DFT results

Calculations on C4H8N2S2 in C2/c with GW (G0W0@r²SCAN) yield a calculated energy band gap of 6.10 eV.

With DFT (LDA), we obtain for InGa2 in I4/mmm (at the lattice parameters of InSn2) a calculated energy band gap of 0.00 eV.

With DFT-HSE06, we obtain for CrGaF6 in P3 a calculated energy band gap of 4.98 eV.

With DFT-r2SCAN, we obtain for CuGe in Immm (at the lattice parameters of CuSi) a calculated energy band gap of 0.00 eV.

With DFT-HSE06, we obtain for ordered FeSi4As1.5P2.5 in P1 (ordered, space group P1, 42% unlike pairs) a calculated energy band gap of 1.77 eV.

Calculations on CaMgGa4 in P6/mmm with DFT-PBEsol yield a calculated energy band gap of 0.00 eV.

Calculations on BeCu2SnSe4 in Aem2 with DFT-HSE06 yield a calculated energy band gap of 0.00 eV.

Calculations on Zr3GeP in P-1 with DFT-HSE06 yield a calculated energy band gap of 0.00 eV.

Calculations on Co4PdCu in P-6 (ε = +1.6% along [11-20], all other strain components zero) with DFT-HSE06 yield a calculated energy band gap of 0.00 eV.

With DFT-HSE06, we obtain for Mn2FeNi3 in P4/mmm a calculated energy band gap of 0.00 eV.

With MS-PBEl, we obtain for Ga4N2PAs in P3m1 a calculated energy band gap of 0.00 eV.

Calculations on BaAl2TiO6 in R-3 (R-3 order with 33% unlike pairs) with DFT-HSE06 yield a calculated energy band gap of 2.02 eV.